Calculated properties

SrAlAgSn2 (I-4m2) | r2SCAN+D3(BJ) | computed electronic band gap 0.00 eV
HfRbCsBr4I2 (Cm) | DFT-r2SCAN | volume per atom 39.1 Å³ per atom
LaZnSi (I41md) | MACE-MPA-0 (machine-learned potential) | second-order elastic constant C44 53.49 GPa | ν_VRH 0.204 | longitudinal wave speed c_L in a polycrystal 4.829 km s⁻¹ | polycrystalline transverse sound velocity 2.945 km s⁻¹ | Debye temperature from elastic constants 343.5 K
SrSi (R-3m) | DFT (LDA) | density of electronic states g(E) within roughly 0.2 eV on either side of the Fermi level 0.626 states/eV per atom | average electron speed at the Fermi level 4.785 10⁵ m/s
GaAlP2O8 (Cm) | DD-r2SCANH+SOC | computed electronic band gap 7.81 eV
Sc4Sb3Se (Pm-3m), using the Sc4As3Se cell parameters | DFT-PBEsol | electrical resistivity at 300 K 16.7 μΩ-cm
PdSrP (I41md), -1% [100] uniaxial strain | PBEsol+DMFT | highest long-lived on-site d-electron moment in the paramagnetic (PM) phase 0.026 μ_B | largest instantaneous d-electron local moment 0.668 μ_B | mass enhancement m*/m 1.017
Mg3N2 (R-3c), +0.5% [0001] uniaxial strain | DFT-PBEsol | energy relative to the unstrained structure 0.149 meV per atom | longitudinal stress in uniaxial tension (+) or compression (−) 0.869 GPa
Ti2CaSrF10 (C2) | DFT-HSE06 | volume per atom 15.8 Å³ per atom
ScGd3O (Pm-3m), +2.4% biaxial strain in (001), no Poisson relaxation | MACE-MPA-0 (machine-learned potential) (remark: not the ground state) | lowest optical phonon frequency at Γ (imaginary shown as negative) 81.68 cm^-1
Ga2BiSbSe4Te2 (Cm) | r2SCAN+D3(BJ) | density of electronic states g(E) within roughly 0.2 eV on either side of the Fermi level 0.031 states/eV per atom
Na2ScSbTe4 (P2/m) | DD-r2SCANH | computed electronic band gap 1.59 eV